DFT results

OH-terminated amorphous SiO2 (4.1 OH nm⁻²), bis(cyclopentadienyl)dihydridomolybdenum adsorbed on a full inhibitor layer of bis(dimethylamino)dimethylsilane (bound by SiMe2(NMe2)2 + H* → SiC4H12N* + C2H7N; 2.1 per nm²), less one molecule per cell,, 1.45 nm² of surface per supercell
functional: transition-state theory on ωB97M-V//r2SCAN+rVV10
remark: not checked against measurements; one patch of a glass that a learned potential made; the reference layer relaxed to a lower form; the slab has a lower form; with estimated vibrations
Arrhenius Ea for molecular desorption at 250 °C: 0.77 eV
log10 of the rate coefficient for molecular desorption in s⁻¹ at 150 °C: 7.9
log10 of the rate coefficient for molecular desorption in s⁻¹ at 250 °C: 9.7
log10 of the rate coefficient for molecular desorption in s⁻¹ at 350 °C: 10.8

clean Mo(110), thiophene adsorbed, 1.12 nm² of surface per supercell
functional: transition-state theory on rev-vdW-DF2//r2SCAN+rVV10
remark: this method missed its lab check on desorption
Arrhenius Ea for molecular desorption at 250 °C: 2.62 eV
log10 of the rate coefficient for molecular desorption in s⁻¹ at 150 °C: -13.5
log10 of the rate coefficient for molecular desorption in s⁻¹ at 250 °C: -7.5
log10 of the rate coefficient for molecular desorption in s⁻¹ at 350 °C: -3.5
log10 of the rate coefficient for molecular desorption in s⁻¹ at 450 °C: -0.6

amorphous Si3N4 with 4.3 NH2 and 4.3 NH per nm², bis(cyclopentadienyl)dimethylhafnium adsorbed on a full inhibitor layer of acetic acid (bound by AcOH + NH2* → C2H3O2* + NH3; 4.3 per nm²), less one molecule per cell,, 1.16 nm² cell
functional: transition-state theory on r2SCAN+rVV10
remark: not checked against measurements; one patch of a glass that a learned potential made; the slab has a lower form; with estimated vibrations
Arrhenius Ea for molecular desorption at 250 °C: 0.82 eV
log10(ν_des / s⁻¹) for desorption of the intact molecule at 250 °C: 17.8
log10 of the rate coefficient for molecular desorption in s⁻¹ at 150 °C: 8.0
log10 of the rate coefficient for molecular desorption in s⁻¹ at 250 °C: 9.9
log10 of the rate coefficient for molecular desorption in s⁻¹ at 350 °C: 11.1

clean W(110), MoCl5 adsorbed on a full inhibitor layer of benzaldehyde (bound by benzaldehyde → C7H5O* + ½ H2; 2.0 per nm²), 1.48 nm² of surface per supercell
functional: transition-state theory on rev-vdW-DF2//r2SCAN+rVV10
remark: not checked against measurements; with estimated vibrations
Arrhenius Ea for molecular desorption at 400 °C: 1.71 eV
log10 of the rate coefficient for molecular desorption in s⁻¹ at 250 °C: 2.1
log10 of the rate coefficient for molecular desorption in s⁻¹ at 400 °C: 5.8
log10 of the rate coefficient for molecular desorption in s⁻¹ at 550 °C: 8.2

TiN(111) with θ(O) = 1 at the next N sites and θ(H) = 1/3 on top of the O, bis(dimethylamino)dimethylsilane adsorbed, 0.93 nm² of surface per supercell
functional: transition-state theory on optB88-vdW//r2SCAN+rVV10
remark: not checked against measurements
Arrhenius Ea for molecular desorption at 250 °C: 1.26 eV
log10 of the rate coefficient for molecular desorption in s⁻¹ at 150 °C: 3.8
log10 of the rate coefficient for molecular desorption in s⁻¹ at 250 °C: 6.7
log10 of the rate coefficient for molecular desorption in s⁻¹ at 350 °C: 8.6
log10 of the rate coefficient for molecular desorption in s⁻¹ at 450 °C: 10.0

OH-terminated amorphous HfO2 (6.7 OH nm⁻²), dicarbonyl(cyclopentadienyl)(ethyl)ruthenium adsorbed, 1.19 nm² of surface per supercell
functional: transition-state theory on HSE06-D3(BJ)//r2SCAN+rVV10
remark: not checked against measurements; one patch of a glass that a learned potential made
Arrhenius Ea for molecular desorption at 250 °C: 1.15 eV
log10 of the rate coefficient for molecular desorption in s⁻¹ at 150 °C: 4.5
log10 of the rate coefficient for molecular desorption in s⁻¹ at 250 °C: 7.2
log10 of the rate coefficient for molecular desorption in s⁻¹ at 350 °C: 8.9
log10 of the rate coefficient for molecular desorption in s⁻¹ at 450 °C: 10.2

clean Ru(0001), bis(2,4-dimethylpentadienyl)ruthenium adsorbed on a full inhibitor layer of acetylacetone (enol) (bound by Hacac → C5H7O2* + ½ H2; 2.5 per nm²), less one molecule per cell,, 1.57 nm² of surface per supercell
functional: transition-state theory on r2SCAN+rVV10
remark: not checked against measurements; with estimated vibrations
Arrhenius Ea for molecular desorption at 250 °C: 0.98 eV
log10(ν_des / s⁻¹) for desorption of the intact molecule at 250 °C: 18.9
log10 of the rate coefficient for molecular desorption in s⁻¹ at 150 °C: 7.3
log10 of the rate coefficient for molecular desorption in s⁻¹ at 250 °C: 9.5
log10 of the rate coefficient for molecular desorption in s⁻¹ at 350 °C: 11.0

OH-terminated amorphous Al2O3 (7.2 OH nm⁻²), Mo(CO)6 adsorbed on a full inhibitor layer of 1,2,4-triazole (bound by triazole + OH* → C2H2N3* + H2O; 2.7 per nm²), less one molecule per cell,, 1.11 nm² of surface per supercell
functional: transition-state theory on HSE06-D3(BJ)//r2SCAN+rVV10
remark: not checked against measurements; one patch of a glass that a learned potential made; the slab has a lower form; with estimated vibrations
Arrhenius Ea for molecular desorption at 250 °C: 0.56 eV
log10 of the rate coefficient for molecular desorption in s⁻¹ at 150 °C: 9.8
log10 of the rate coefficient for molecular desorption in s⁻¹ at 250 °C: 11.1
log10 of the rate coefficient for molecular desorption in s⁻¹ at 350 °C: 11.9